Calculated properties

crystal; space group; functional; mean plasma frequency [eV]
La₃Ir₂C₂I₂; Immm, orthorhombic; r2SCAN+rVV10, from the Fermi surface; 3.92
NaLaRhH₆; Pmmm, orthorhombic; r2SCAN+rVV10, from the Fermi surface; 3.29
CsNb₃Sn₅; P6/mmm, hexagonal; r2SCAN, from the Fermi surface; 3.72
La₂V₂C₃; C2/m, monoclinic; r2SCAN, from the Fermi surface; 2.15
La₃NiN; Pnma, orthorhombic; PBEsol, from the Fermi surface; 2.02
Ca₃GeN; Pnma, orthorhombic; r2SCAN+rVV10, from the Fermi surface; 2.96
Hf₂Nb₃H₃; P4/nmm, tetragonal; r2SCAN, from the Fermi surface; 5.07
Sc₆RhTe₂; P6̄2m, hexagonal; r2SCAN, from the Fermi surface; 1.99